Task: estimate the rev-vdW-DF2 result for Ta(N(CH3)2)3(NH) adsorbed on N-terminated ε-TaN(10-11).
Answer: shortest bond from adsorbate Ta to surface N 2.31 Å, shortest bond from adsorbate Ta to surface Ta 2.95 Å, shortest bond from adsorbate N to surface Ta 2.11 Å, longest Ta-N bond length within the adsorbate 2.20 Å, longest C-N bond length within the adsorbate 1.48 Å and C-H bond length within the adsorbate 1.14 Å